Computed values

- substoichiometric polar Pca2_1 HfO2 with uncompensated oxygen vacancies occupying 1.56% of the O sublattice, Hf32O63 supercell, zero stress: r²SCAN+rVV10 mean Z* of Hf 5.17 e, mean Z* of O -2.63 e
- t-phase (P42/nmc) Hf0.5Zr0.5O2 with an uncompensated O-vacancy concentration of 3.12% of O sites, lattice-matched to the polar phase's (111) plane under +2% biaxial strain, own minimum-energy orientation, cation disorder from a single Hf16Zr16O62 SQS: r²SCAN+rVV10 (remark: the tetragonal cell is distorted, and is tetragonal only on average) mean Z* of Hf 5.31 e, mean Z* of Zr 5.05 e, mean Z* of O -2.67 e
- tetragonal (P42/nmc) HfO2 with uncompensated vacancies on 1.56% of the O sites, clamped to the polar phase's (111) plane at 0% biaxial strain, in its own lowest orientation, Hf32O63 cell: r²SCAN+rVV10 mean Z* of Hf 5.23 e, mean Z* of O -2.66 e
- tetragonal (P42/nmc) Hf0.5Zr0.5O2 with S on 3.12% of the anion sites, unstressed, disorder represented by a single Hf16Zr16O62S2 quasirandom cell: r²SCAN+rVV10 (remark: the tetragonal cell is distorted, and is tetragonal only on average; the cell is held, and may deform if free) mean Z* of Hf 5.28 e, mean Z* of Zr 5.32 e, mean Z* of O -2.68 e, mean Z* of S -1.83 e
- polar orthorhombic (Pca21) Hf0.5Zr0.5O2 with N on 1.56% of the anion sites and F on 1.56% of the anion sites, unstressed, disorder represented by a single Hf16Zr16O62NF quasirandom cell: r²SCAN+rVV10 mean Z* of Hf 5.23 e, mean Z* of Zr 5.31 e, mean Z* of O -2.64 e, mean Z* of N -3.18 e, mean Z* of F -1.61 e
- O-deficient, N-doped monoclinic Hf0.5Zr0.5O2 (P21/c), 3.12% of anion sites holding N and 1.56% of O sites empty for charge neutrality, lattice-matched to the polar phase's (001) plane under +2% biaxial strain, own minimum-energy orientation, cation disorder from a single Hf16Zr16O61N2 SQS: r²SCAN+rVV10 mean Z* of Hf 5.13 e, mean Z* of Zr 5.23 e, mean Z* of O -2.62 e, mean Z* of N -3.14 e
- polar orthorhombic (Pca21) HfO2 with N on 1.56% of the anion sites and F on 1.56% of the anion sites, Hf32O62NF supercell, zero stress: r²SCAN+rVV10 mean Z* of Hf 5.18 e, mean Z* of O -2.60 e, mean Z* of N -3.13 e, mean Z* of F -1.61 e
- P21/c Hf0.5Zr0.5O2, lattice-matched to the polar phase's (011) plane under -3% biaxial strain, own minimum-energy orientation, cation disorder from a single Hf16Zr16O64 SQS: r²SCAN+rVV10 mean Z* of Hf 5.20 e, mean Z* of Zr 5.27 e, mean Z* of O -2.62 e
- HfO2 (Pca2₁), (011) growth plane, -2% biaxial strain: r²SCAN+rVV10 mean Z* of Hf 5.21 e, mean Z* of O -2.61 e
- substoichiometric polar Pca2_1 HfO2 with uncompensated oxygen vacancies occupying 3.12% of the O sublattice, epitaxial (001) film, in-plane biaxial strain of 0%, Hf32O62 supercell: r²SCAN+rVV10 mean Z* of Hf 5.13 e, mean Z* of O -2.65 e
- t-phase (P42/nmc) Hf0.5Zr0.5O2 with an uncompensated O-vacancy concentration of 1.56% of O sites, unstressed, disorder represented by a single Hf16Zr16O63 quasirandom cell: r²SCAN+rVV10 mean Z* of Hf 5.36 e, mean Z* of Zr 5.28 e, mean Z* of O -2.70 e
- substoichiometric polar Pca2_1 Hf0.5Zr0.5O2 with uncompensated oxygen vacancies occupying 3.12% of the O sublattice, unstressed, disorder represented by a single Hf16Zr16O62 quasirandom cell: r²SCAN+rVV10 mean Z* of Hf 5.29 e, mean Z* of Zr 5.12 e, mean Z* of O -2.69 e